{"formula": "strontium manganese phosphide SrMn2P2", "sg": "P-3m1", "xc": "DFT-LDA", "net spin moment [μ_B/atom]": 0.60}
{"formula": "intermetallic NiFe", "sg": "C2/m", "case": "(100) slab, 16.2 Å film", "xc": "DFT (r2SCAN)", "net spin moment [μ_B/atom]": 1.75}